AlHMe2 adsorbed on bare Rh(111), molecularly adsorbed at 1.01 per nm² by r2SCAN+rVV10 (remark: at best metastable, as a reacted form is lower in r2SCAN+rVV10) => length of the shortest adsorbate-to-surface Al-Rh bond 2.45 Å, length of the shortest adsorbate-to-surface C-Rh bond 2.15 Å, largest Δd(Al-C) on adsorption 0.338 Å, largest Δd(C-H) on adsorption 0.014 Å, largest Δd(Al-H) on adsorption -0.010 Å
Al(C₂H₅)Cl₂ on Al/Rh-terminated RhAl(110) by rev-vdW-DF2 => d(Al_ads–Rh_surf), shortest 2.43 Å, nearest-neighbour distance from adsorbate Al to surface Al 2.96 Å, d(Cl_ads–Rh_surf), shortest 2.58 Å, d(Cl_ads–Al_surf), shortest 2.46 Å, d(Al–C) in the adsorbate 1.97 Å, C-C bond length of the adsorbed species 1.53 Å